DFT results

## Ag5Bi2Br12 in P-1
r2SCAN+rVV10 results
density of states at the Fermi energy: 0.23 per eV per atom

## lithium beryllium aluminum selenide LiBe2AlSe4 in I-42m, tetragonal
r2SCAN + SOC results
Δ_SO: 0.40 eV
spin splitting of the valence band: 0.00 meV
spin splitting Δ_CB: 0.00 meV